Computed values

TlAgReCl6 (P-31c, trigonal) by r2SCAN+rVV10 => ΔE to next VB (same spin) 0.00 eV
RbAgH2Cl4 (I222) by r2SCAN+rVV10 => Cl 3p electron count per atom (filled states) 5.5, centroid of the occupied Cl 3p PDOS (E_VBM = 0) -2.44 eV
Sr2Ta2O5N (P4/mmm, tetragonal) by r²SCAN (remark: metallic, and in good metals electrons carry most of the heat) => ratio of bulk modulus to shear modulus 1.83, longitudinal wave velocity 6.67 km s⁻¹, v_t 3.75 km s⁻¹, mean sound speed 4.17 km s⁻¹, Debye temp. 527 K, minimum lattice contribution to the thermal conductivity 1.4 W m⁻¹ K⁻¹
Li2CoZnH6 (P-3m1) by r²SCAN => atomic volume 8.4 Å^3/atom